At the HSE06 hybrid DFT level, Ti<sub>3</sub>SnO<sub>8</sub> [Immm] shows a computed band gap of 3.38 eV.
According to r2SCAN meta-GGA, Rb<sub>7</sub>N<sub>12</sub>Cl [R-3] has a computed band gap of 0.00 eV.
According to HSE06 hybrid DFT, C<sub>14</sub>H<sub>8</sub>ClCrHgNO<sub>3</sub> [P2<sub>1</sub>] has a computed band gap of 3.29 eV.
At the HSE06 hybrid DFT level, V<sub>2</sub>O<sub>3</sub>F<sub>3</sub> [P1] shows a computed band gap of 2.93 eV.
According to r2SCAN meta-GGA, FrGd<sub>2</sub>F<sub>7</sub> [Cmmm] has a computed band gap of 6.33 eV.
According to r2SCAN+rVV10, C<sub>17</sub>H<sub>13</sub>NO<sub>4</sub>Ti [P2<sub>1</sub>] has a computed band gap of 2.83 eV.
At the HSE06 hybrid DFT level, Li<sub>2</sub>FeF<sub>5</sub> [Cmcm] shows a computed band gap of 5.09 eV.
At the HSE06 hybrid DFT level, CdRh<sub>2</sub>O<sub>4</sub> [Fd-3m] shows a computed band gap of 2.75 eV.
According to HSE06 hybrid DFT, LiCeAgSe<sub>3</sub> [P2<sub>1</sub>/m] has a computed band gap of 0.81 eV.
According to HSE06 hybrid DFT, SrAg2SiSe2S2 [C2] has a computed band gap of 1.35 eV.
At the HSE06 hybrid DFT level, KCuScSe<sub>3</sub> [P2<sub>1</sub>/m] shows a computed band gap of 0.00 eV.
At the HSE06 hybrid DFT level, CsMnUTe<sub>3</sub> [Cmcm] shows a computed band gap of 0.57 eV.
According to HSE06 hybrid DFT, Rb<sub>2</sub>CaSn<sub>2</sub>S<sub>4</sub> [C2/m] has a computed band gap of 1.40 eV.
At the HSE06 hybrid DFT level, Na<sub>2</sub>BaU<sub>2</sub>S<sub>7</sub> [I4/mmm] shows a computed band gap of 1.97 eV.
According to HSE06 hybrid DFT, RbCeMnSe<sub>3</sub> [Cmcm] has a computed band gap of 2.92 eV.
At the HSE06 hybrid DFT level, K<sub>4</sub>Er<sub>3</sub>InO<sub>8</sub> [R-3m] (remark: 4f levels left out) shows a computed band gap of 4.53 eV.
At the HSE06 hybrid DFT level, C<sub>10</sub>H<sub>20</sub>CaN<sub>2</sub>O<sub>8</sub>S<sub>2</sub> [P-1] shows a computed band gap of 6.74 eV.
At the HSE06 hybrid DFT level, Rb<sub>7</sub>Au<sub>3</sub>O<sub>2</sub> [I4/mmm] shows a computed band gap of 1.19 eV.
At the HSE06 hybrid DFT level, CsRb<sub>2</sub>Ca<sub>2</sub>Cl<sub>7</sub> [I4/mmm] shows a computed band gap of 6.44 eV.
At the HSE06 hybrid DFT level, C<sub>7</sub>H<sub>13</sub>N<sub>3</sub>O<sub>3</sub> [P2<sub>1</sub>] shows a computed band gap of 6.32 eV.
At the r2SCAN meta-GGA level, Ta<sub>3</sub>VS<sub>6</sub> [P6<sub>3</sub>22] shows a computed band gap of 0.00 eV. In the lab, it shows a band gap of 0 eV (metallic, no gap).
At the r2SCAN+U+rVV10 level, MgMn<sub>5</sub>FeO<sub>12</sub> [P1] shows a computed band gap of 1.05 eV.
According to HSE06 hybrid DFT, NbOBr3 [P-421m] has a computed band gap of 2.97 eV.
According to HSE06 hybrid DFT, K<sub>2</sub>Be(SeO<sub>4</sub>)<sub>2</sub>·2H<sub>2</sub>O [P2<sub>1</sub>/c] has a computed band gap of 6.01 eV.